Simulation summary

Compound, Symmetry, Case, Functional, Remark, Result
densified a-SiO2, -, "reaction Si-O + NH3 → Si-NH2 + H-O of one molecule with one Si-O bond, lowest located in a site search for this bond type", PBE0-D3(BJ) on r2SCAN+rVV10 geometries, the same calculation in r2SCAN+rVV10 missed its lab check on reaction energies; the glass is a bond-switching model, reaction energy relative to the gas-phase molecule and the pristine glass (negative = exothermic) -0.38 eV
"rearranged form of amorphous Si3N4 with F and NH, after replacing 5.2 N per nm² by 3 F each", -, "reaction N(surface) + 3 HF(g) → 3 F(surface) + NH3(g), 1.16 nm² cell", rev-vdW-DF2//r2SCAN+rVV10, "not checked against measurements; a rebuilt layer, which a real surface needn't reach; its edge-sharing tetrahedra may be unusually reactive; one patch of a glass that a learned potential made", "avg. reaction energy, zero to current coverage -3.39 eV; mean energy of reaction for raising the coverage from 3.4 per nm² to this value -3.17 eV"
WS2, -, "S PKA, 2H polytype, bonded to 3 W, 168-atom cell at 0 K, r2SCAN+rVV10 lattice, recoil about 3° off [11-20] and 47° from a bonded neighbour, impact parameter 0.2 Å to the S atom 3.2 Å ahead", r2SCAN molecular dynamics, not checked against measurements; from the kinematics of one head-on collision with a free atom, minimum incident H ion energy to transfer the threshold displacement energy (any surviving defect) 200 eV; minimum incident He ion energy to transfer the threshold displacement energy (any surviving defect) 60.0 eV; minimum incident B ion energy to transfer the threshold displacement energy (any surviving defect) 31.4 eV; minimum incident F ion energy to transfer the threshold displacement energy (any surviving defect) 25.4 eV; minimum incident Ar ion energy to transfer the threshold displacement energy (any surviving defect) 24.0 eV; minimum incident As ion energy to transfer the threshold displacement energy (any surviving defect) 28.2 eV
bare monoclinic ZrO2(001), -, "ordered monolayer of the phosphonic acid C10H6F17O3P (R-PO(OH)2 → RPO3H* + H*, R = 1H,1H,2H,2H-perfluorodecyl, H* on a surface anion), 2.48 molecules per nm², 2 per cell", BEEF-vdW on rev-vdW-DF2 geometries, "not checked against measurements; the surface may rebuild to a lower form; protons moved, so the layer isn't quite the equation's product; includes a rearrangement of the surface", monolayer formation energy per molecule from the uncoated substrate and the vapor (negative values favorable) -3.51 eV
α-Al2O3, -, "Sc_Al, charge -1, spin 1/2, about C1 symmetry, nucleus: Sc with 6 O at 2.04 to 2.19 Å, part of the defect and with the most spin", DD-PBE0 on HSE06 geometries, -, spin density integrated over the atom's Voronoi cell 0.745 electrons
4H-SiC, P63mc, "As on Si's site next to P on C's site, on the hexagonal site of C and the quasi-cubic site of Si, net spin 1 μB at charge +1 and 0 μB at charge 0", HSE06, one charge is never the lowest (negative U); the same atoms are lower as another defect; such energies were too low in their lab check, "vertical photoluminescence energy for electron capture at charge +1 0.11 eV; vertical optical transition energy for electron ionization at q = 0 1.37 eV; vertical luminescence energy for valence-band hole capture, initial defect charge 0 1.77 eV; E_abs for hole photoemission to the valence band from q = +1 (vertical) 3.03 eV"
Ge, -, "S_Ge–Bi_Ge, total spin moment of 1 μB in the 0 charge state and 0 μB in the -1 charge state", HSE06, it has rearranged away from the named sites; one charge is never the lowest (negative U), acceptor ionization energy (-1/0) 0.66 eV; E_CBM - E(-1/0) 0.13 eV
gas-phase dissociative electron attachment e⁻ + ScH(NEtMe)2 → ScH(NEtMe)⁻ (rearranged) + NEtMe, -, -, PBE0-D3(BJ)//ωB97X-D3(BJ), not checked against measurements, thermochemical threshold at 0 K 3.09 eV
"S substituted for the threefold-coordinated N of a dangling bond backed by three Ga, near the interface of SiO2 with the polar faces of Al0.25Ga0.75N", -, "1.1 Å inside Al0.25Ga0.75N from interface 2, SiO2/Al0.25Ga0.75N on the (000-1) N face", HSE06, one site in one model; a metastable level; the carrier is trapped on other atoms nearby; this method missed its lab check, "trap energy ET − EV for the +1/0 transition, with respect to the Al0.25Ga0.75N valence band 0.64 eV"
amorphous oxide of In and Zn in the atomic ratio 1:1, -, O vacancy holding one H (charge 0; with one electron trapped on metals), LAK on r2SCAN geometries, not checked against measurements; a learned potential made the glass; such forms are almost never the stable ones; some sites may ionize in a larger cell; some sites have a separate and much higher structure than the next lower charge's, "standard deviation of the full EPR spectrum due to In, Ga and H hyperfine coupling, averaged over 6 sites 310.6 mT; minimum standard deviation of the full EPR spectrum due to In, Ga and H hyperfine coupling among 6 sites 3.9 mT; maximum standard deviation of the full EPR spectrum due to In, Ga and H hyperfine coupling among 6 sites 808.7 mT; 1σ spread of ΔB_rms for the full ESR pattern from In, Ga and H hyperfine splittings (6 sites) 268.1 mT"
amorphous oxide of In and Zn in the atomic ratio 1:2, -, "O atom (bonded to 2 In and 2 Zn; 3.00 Å from the defect) at an O vacancy (charge 0; the missing O was bonded to 2 In and 2 Zn; nearest metals In at 1.5 Å, Zn at 1.9 Å, Zn at 2.4 Å, In at 2.5 Å and Zn at 2.9 Å)", HSE06 on r2SCAN geometries, such values missed their lab check; a learned potential made the glass; includes a lasting rearrangement of the glass, ¹⁷O quadrupolar coupling constant C_Q -2.65 MHz
excess W atom dissolved in fluorosilicate glass (SiOF) at 7% F, -, "net charge 0, mean of per-cell minimum-energy sites", PBEsol on r2SCAN geometries, not checked against measurements; the glass is a bond-switching model; this method may prefer other sites, insertion energy relative to bulk W 6.39 eV; solution energy relative to a free W atom -2.75 eV
reactant complex of the gas-phase ligand exchange SiH(CH3)2(N(CH3)2) + AlH3 → SiH2(CH3)(N(CH3)2) + AlH2(CH3), -, S = 0, ωB97X-D3(BJ), -, entropy relative to the separated reactants at 298 K and 1 bar -170.5 J/(mol K); additional inter-reactant N–Al bond distance 2.04 Å; bond order (Mayer) of the additional N···Al bonding interaction between the reactants 0.51; sum of Hirshfeld charges on the atoms of the first reactant 0.32 e
"amorphous mixed oxide of indium, gallium and zinc in the atomic proportions 1:4:1", -, "12 Zn atoms, sample 6, generated by quenching, no defect introduced", HSE06 on r2SCAN geometries, such values missed their lab check; a learned potential made the glass, mean abs(C_Q) of Zn-67 over all sites 23.4 MHz; ⁶⁷Zn QCC C_Q (mean magnitude over the 9 atoms with oxygen coordination number 4) 25.6 MHz; ⁶⁷Zn QCC C_Q (mean magnitude over the 3 atoms with oxygen coordination number 5) 16.6 MHz
reaction ScCp2* + AlH(CH3)2Cl* → Sc(CH3)Cp2* + AlH(CH3)Cl* on Al/Sc-terminated Al3Sc(111), -, -, harmonic transition-state theory on optB88-vdW//rev-vdW-DF2, "the same calculation in rev-vdW-DF2 missed its lab check on barriers; an adsorbate's ring lies on the surface, and has nearly left its metal; only an estimate, as no saddle converged", "log10(k_rev/s⁻¹) at 300 °C, per site at unit coverages 5.8"
Ruddlesden-Popper Sr5Ti4O13 in which La occupies 1 of the Sr sites and Al occupies 1 of the Ti sites in each 2-formula-unit cell, -, "lowest-energy configuration found, zero stress, SG P1, ideal RP-cell axes a ≤ b", PBEsol, not checked against measurements, "unit-cell edge length a 3.869 Å; b-axis length 3.869 Å; c lattice parameter 35.775 Å; Vf.u. 267.73 Å³; ⟨B–X–B⟩ angle (B = octahedral cation, X = bridging anion) 174.0 degrees"